1. monoclinic AlFO<sub>4</sub>S (C2/c, no. 15), free carriers (electrons): r2SCAN + SOC highest power factor over relaxation time (300 K) 3.0 ×10¹⁰ W/(m K² s), highest power factor over relaxation time (600 K) 8.4 ×10¹⁰ W/(m K² s), highest power factor over relaxation time (900 K) 15 ×10¹⁰ W/(m K² s)
2. rhombohedral B<sub>6</sub>HfO<sub>18</sub>Sr<sub>7</sub> (R-3, no. 148): r2SCAN highest phonon frequency 1390 cm-1, highest longitudinal phonon frequency at gamma 1390 cm-1, mean phonon frequency 461 cm-1, Debye temperature of the mean phonon frequency 884 K, widest phonon gap 184 cm-1, zero point energy 85.7 meV/atom
3. rhombohedral Al<sub>4</sub>Ge<sub>2</sub>NiY (R-3m, no. 166): r2SCAN highest phonon energy 46 meV
4. tetragonal AsBaFMg (P4/nmm, no. 129), free carriers (electrons): r2SCAN + SOC Seebeck coefficient at 900 K (doping 1e+18 per cm³) -556 μV/K, Seebeck coefficient at 900 K (doping 1e+19 per cm³) -360 μV/K, Seebeck coefficient at 900 K (doping 1e+20 per cm³) -179 μV/K
5. monoclinic Er<sub>3</sub>S<sub>6</sub>Sm (P2<sub>1</sub>/m, no. 11): r2SCAN (remark: 4f levels left out) energy above hull 0.0 meV/atom, density 6.12 g/cm³
6. O<sub>7</sub>Ru<sub>2</sub>Yb<sub>2</sub> pyrochlore: PBEsol+U highest polar longitudinal frequency 694 cm-1
7. cubic AuInTi (F-43m, no. 216): r2SCAN largest shear thickness coupling k2 0.1 %, largest clamped film e31f 0.12 C/m², largest harvesting figure 0.06 GPa
8. Mn2(BO3)F (Pnma): r2SCAN+U and HSE06 strongest infrared line 1202 cm-1, strongest infrared line's intensity 1441 km/mol, total infrared intensity 4600 km/mol, highest polar longitudinal frequency 1390 cm-1
9. rhombohedral HfIn<sub>3</sub>Se<sub>8</sub>Y<sub>3</sub> (R-3m, no. 166), 300 K: r2SCAN+rVV10 lattice thermal conductivity (a) 0.94 W/(m K), lattice thermal conductivity (b) 0.94 W/(m K), lattice thermal conductivity (c) 0.48 W/(m K)
10. orthorhombic CuO<sub>6</sub>Ta<sub>2</sub> (Pmmm, no. 47): r2SCAN vibrational free energy (50 K) 67 meV/atom, vibrational free energy (100 K) 65 meV/atom, vibrational free energy (200 K) 56 meV/atom, vibrational free energy (298 K) 40 meV/atom, vibrational free energy (600 K) -47 meV/atom, vibrational free energy (1000 K) -218 meV/atom
11. Ag2CuAsSe4 (I-4), electrons: r2SCAN + SOC (remark: The undoped crystal's own electrons and holes change the coefficient by 10 μV/K or more up to 10¹⁹ per cm³ at 300 K, up to 10²⁰ at 600 K and up to 10²⁰ at 900 K, and the second set's often at heavier doping and lower temperature too. Those values hang on the gap, and on giving electrons and holes the same relaxation time. r2SCAN can close a real gap. HSE06 gives these bands a gap of 0.41 eV) highest power factor over relaxation time (with a coefficient of at least 100 microvolt per K, 300 K) 4.9 ×10¹⁰ W/(m K² s)
12. trigonal BaCa<sub>2</sub>P<sub>2</sub> (P-3m1, no. 164): r2SCAN+rVV10 energy of formation -1.36 eV/atom